| Crystal | Symmetry | System | Theory | Remark | Calcium-43 NQCC [MHz] | Voronoi atomic spin population ρ [electrons] |
|---|---|---|---|---|---|---|
| aluminum nitride | - | Ca(Al)-Zn(Al) complex, charge +1, spin 3/2, about Cs symmetry, nucleus: Ca with 5 N at 2.19 to 2.74 Å, part of the defect, 2.22 Å from the atom with the most spin | r2SCAN on HSE06 geometries | a state with opposed spins is lower; the ground state is unsure | 3.06 | 0.115 |
| α-aluminum oxide | R-3c, No. 167 | Ca(Al)-Zn(Al) complex, charge -1, spin 1/2, about C1 symmetry, nucleus: Ca with 6 O at 2.08 to 2.34 Å, part of the defect, 4.11 Å from the atom with the most spin | PBEsol on HSE06 geometries | - | -4.61 | 0.015 |